DFT results

Q: What does r²SCAN give for tetragonal VNi15Ge4 (P4/mmm, no. 123)?
A: The per-atom electron population of the occupied V(3d) states is 3.9, the occupied V 3d band center relative to the Fermi level is -3.12 eV, the per-atom electron population of the occupied Ni(3d) states is 8.9, the occupied Ni 3d band center relative to the Fermi level is -2.22 eV, the per-atom electron population of the occupied Ge(4s) states is 1.5 and the occupied Ge 4s band center relative to the Fermi level is -10.01 eV.